Computed values

formula; functional; remark; thermodynamic threshold (T = 0 K) [eV]
electron-impact ion-pair formation from gas-phase Cu(O2CH)2 yielding Cu(O2CH)⁺ and O2CH⁻; r2SCAN-D4//ωB97X-D3(BJ); not checked against measurements; 9.14